Task: estimate the PBE result for a 2D slab of TaHfS2TeSe.
Answer: mixing enthalpy ΔH_mix with respect to HfTaS2Se2 and HfTaS2Te2 in the same 2D structure 1.893 meV per atom